Q: What does transition-state theory on rev-vdW-DF2//r2SCAN+rVV10 give for Mo(CO)6 adsorbed on a full inhibitor layer of butyl(dimethylamino)dimethylsilane (bound by SiMe2(nBu)(NMe2) + H* → SiC6H15* + C2H7N; 2.1 per nm²), less one molecule per cell, on amorphous SiO₂ surface bearing 4.1 OH groups per nm² (A = 1.45 nm² per cell) (remark: not checked against measurements; one patch of a glass that a learned potential made; the slab has a lower form; with estimated vibrations)?
A: The Arrhenius desorption activation energy of the intact molecule at 250 °C is 0.36 eV, the common logarithm of k_des in s⁻¹ for the molecularly adsorbed species leaving intact at 150 °C is 12.2 and the common logarithm of k_des in s⁻¹ for the molecularly adsorbed species leaving intact at 250 °C is 13.0.

Task: estimate the r2SCAN+rVV10 result for a gain peak (mostly the O-H stretch of OH bonded to Hf and Zn) in the infrared difference spectrum (after less before, reacting groups only, field normal to the surface, 20 cm-1 line width) of the step O-H* + ZnEt2 → O-ZnEt* + C2H6 on hydroxylated m-HfO₂(-111) (2.3 terminal OH and 2.3 μ-OH per nm²) (in-plane cell area of 1.3 nm²) (remark: such values missed their lab check in r2SCAN+rVV10; the product may have lower forms).
Answer: band position (harmonic approximation) 3768 cm⁻¹